Task: estimate the PBE0-D3(BJ)//ωB97X-D3(BJ) result for the gas-phase dissociative ionization e⁻ + BMe2Ph → BMePh + CH3⁺ + 2 e⁻ (remark: not checked against measurements).
Answer: thermochemical threshold energy at 0 K 14.29 eV

Q: What does ωB97M-V//ωB97X-D3(BJ) give for the gas-phase ion-pair formation e⁻ + SnH2(NMe2)2 → SnH2(NMe2)⁻ + NMe2⁺ (rearranged) + e⁻ (remark: not checked against measurements)?
A: The thermochemical threshold energy at 0 K is 6.33 eV.

Q: What does ωB97M-V//ωB97X-D3(BJ) give for the gas-phase dissociative ionization e⁻ + W(CO)4(thf) → W(CO)3(thf) + CO⁺ + 2 e⁻ (thf: tetrahydrofuran) (remark: not checked against measurements)?
A: The thermochemical threshold energy at 0 K is 16.00 eV.

Q: What does B2GP-PLYP-D3(BJ)//ωB97X-D3(BJ) give for the gas-phase ion-pair formation e⁻ + Ga(NH2)(NHtBu)2 → Ga(NH2)(NHtBu)⁻ + NHtBu⁺ (rearranged) + e⁻ (remark: not checked against measurements)?
A: The thermochemical threshold energy at 0 K is 7.03 eV.

Q: What does ωB97M-V//ωB97X-D3(BJ) give for the gas-phase ion-pair formation e⁻ + CrCp(CO)(NO) → CrCp(NO)⁻ + CO⁺ + e⁻ (remark: not checked against measurements; spin-contaminated)?
A: The thermochemical threshold energy at 0 K is 14.03 eV.

Q: What does r2SCAN-D4//ωB97X-D3(BJ) give for the gas-phase dissociative electron attachment e⁻ + InCl2(hmds) → InCl(hmds) + Cl⁻ (hmds: bis(trimethylsilyl)amido) (remark: not checked against measurements)?
A: The thermochemical threshold energy at 0 K is 0.24 eV.

Q: What does ωB97M-V//ωB97X-D3(BJ) give for the gas-phase dissociative ionization e⁻ + SnH3(SMe) → SnH3 + SMe⁺ (rearranged) + 2 e⁻ (remark: not checked against measurements)?
A: The thermochemical threshold energy at 0 K is 10.74 eV.

Task: estimate the B2GP-PLYP-D3(BJ)//ωB97X-D3(BJ) result for the gas-phase ion-pair formation e⁻ + Nb(tBu)Cl4 → Nb(tBu)Cl3⁺ + Cl⁻ + e⁻ (remark: not checked against measurements).
Answer: thermochemical threshold energy at 0 K 6.45 eV

Task: estimate the CCSD(T)//ωB97X-D3(BJ) result for the gas-phase dissociative ionization e⁻ + Co(MeCp)H → Co(MeCp) + H⁺ + 2 e⁻ (remark: not checked against measurements).
Answer: thermochemical threshold energy at 0 K 16.59 eV

Task: estimate the r2SCAN-D4//ωB97X-D3(BJ) result for the gas-phase dissociative electron attachment e⁻ + Pd(OH)(hfac) → Pd(hfac) + OH⁻ (hfac: hexafluoroacetylacetonato) (remark: not checked against measurements).
Answer: thermochemical threshold energy at 0 K 0.98 eV

Task: estimate the r2SCAN-D4//ωB97X-D3(BJ) result for the gas-phase ion-pair formation e⁻ + LaH(iPr)2 → La(iPr)2⁺ + H⁻ + e⁻ (remark: not checked against measurements).
Answer: thermochemical threshold energy at 0 K 6.56 eV

Q: What does PBE0-D3(BJ)//ωB97X-D3(BJ) give for the gas-phase dissociative ionization e⁻ + Cu(acac)(PMe3) → Cu(PMe3) + acac⁺ (rearranged) + 2 e⁻ (acac: acetylacetonato) (remark: not checked against measurements)?
A: The thermochemical threshold energy at 0 K is 12.61 eV.

Task: estimate the r2SCAN-D4//ωB97X-D3(BJ) result for the gas-phase dissociative ionization e⁻ + WCl5(OtBu) → WCl4(OtBu) + Cl⁺ + 2 e⁻ (remark: not checked against measurements).
Answer: thermochemical threshold energy at 0 K 15.67 eV

Task: estimate the PBE0-D3(BJ)//ωB97X-D3(BJ) result for gas-phase Cr(CO)5⁺ production via e⁻ + Cr(CO)5(OH2) → Cr(CO)5⁺ + H2O + 2e⁻ (remark: not checked against measurements; a ground state's spin is unsure).
Answer: thermochemical threshold energy at 0 K 8.71 eV

Q: What does CCSD(T)//ωB97X-D3(BJ) give for the gas-phase dissociative electron attachment e⁻ + WCl2Br3 → WCl2Br2 + Br⁻ (remark: not checked against measurements; some of this molecule's thresholds have a large triples correction)?
A: The thermochemical threshold energy at 0 K is -1.21 eV.

Q: What does CCSD(T)//ωB97X-D3(BJ) give for the gas-phase ion-pair formation e⁻ + ScCl2(NMe2) → ScCl(NMe2)⁺ + Cl⁻ + e⁻ (remark: not checked against measurements)?
A: The thermochemical threshold energy at 0 K is 7.95 eV.

Task: estimate the PBE0-D3(BJ)//ωB97X-D3(BJ) result for the gas-phase dissociative ionization e⁻ + MnCp(C2H4)(CO)2 → Mn(C2H4)(CO)2⁺ + Cp + 2 e⁻ (remark: not checked against measurements; the double hybrid and the other functionals disagree).
Answer: thermochemical threshold energy at 0 K 9.79 eV

Task: estimate the CCSD(T)//ωB97X-D3(BJ) result for the production of NO⁻ plus Co(CO)3 by dissociative attachment of a free electron to vapor-phase Co(CO)3(NO) (remark: not checked against measurements; some of this molecule's thresholds have a large triples correction; spin-contaminated).
Answer: thermochemical threshold energy at 0 K 2.26 eV

Task: estimate the r2SCAN-D4//ωB97X-D3(BJ) result for the gas-phase dissociative ionization e⁻ + Hf(MeCp)(NMe2)3 → Hf(MeCp)(NMe2)2 + NMe2⁺ (rearranged) + 2 e⁻ (remark: not checked against measurements).
Answer: thermochemical threshold energy at 0 K 9.64 eV

Task: estimate the CCSD(T)//ωB97X-D3(BJ) result for the gas-phase dissociative ionization e⁻ + MnMe(CO)3 → MnMe(CO)2 + CO⁺ + 2 e⁻ (remark: not checked against measurements; some of this molecule's thresholds have a large triples correction; a ground state's spin is unsure).
Answer: thermochemical threshold energy at 0 K 15.26 eV

Q: What does ωB97M-V//ωB97X-D3(BJ) give for the gas-phase dissociative electron attachment e⁻ + Sc(vinyl)3 → Sc(vinyl)2⁻ (rearranged) + C2H3 (remark: not checked against measurements)?
A: The thermochemical threshold energy at 0 K is 3.12 eV.

Q: What does PBE0-D3(BJ)//ωB97X-D3(BJ) give for the gas-phase dissociative electron attachment e⁻ + SbCl2(OSiMe3) → SbCl(OSiMe3) + Cl⁻ (remark: not checked against measurements)?
A: The thermochemical threshold energy at 0 K is 0.01 eV.

Q: What does ωB97M-V//ωB97X-D3(BJ) give for the gas-phase dissociative ionization e⁻ + B(NH2)(NHtBu)2 → B(NH2)(NHtBu)⁺ + NHtBu + 2 e⁻ (remark: not checked against measurements)?
A: The thermochemical threshold energy at 0 K is 10.15 eV.

Q: What does B2GP-PLYP-D3(BJ)//ωB97X-D3(BJ) give for the gas-phase dissociative ionization e⁻ + Zr(SiH3)(NMe2)3 → Zr(SiH3)(NMe2)2⁺ + NMe2 + 2 e⁻ (remark: not checked against measurements)?
A: The thermochemical threshold energy at 0 K is 9.85 eV.